Simulation summary

With HSE03, we obtain for KAcSeTe (R3m, no. 160) a calculated lowest direct bandgap of 2.946 eV. Calculations on ZrTaRu2 (P4/mmm, no. 123) with optB88-vdW yield a volume per atom of 17 Å³/atom.